Calculated properties

Crystal, Case, Functional, Remark, "Core-level Rh 3d5/2 binding energy (from the Fermi level, calibrated to one measured line) [eV]", Core-level Rh 3d5/2 binding-energy shift (relative to the substrate's own line) [eV]
clean (111) surface of rhodium, "surface Rh atom (bonded to 9 Rh, and to Zn of the adsorbate; level with the adsorbate-free surface's top heavy atom; one of 3 alike) beside the adsorbed product of the step ZnEt* → Zn* + Et* (earlier: ZnEt2 dissociates at its bond to Et), surface concentration Γ = 1.01 nm⁻²", RPBE ΔSCF on r²SCAN+rVV10 geometries, "its lab check passed, but had no case like this; the product may have lower forms", 306.76, -0.46